r²SCAN+rVV10//rev-vdW-DF2 gives the elementary step CH3CH* → CH2CH* + H* on D0₂₃-type ZrAl3(110) with Al termination (remark: not checked against measurements) a ΔE_rxn (species adsorbed separately) of 0.46 eV.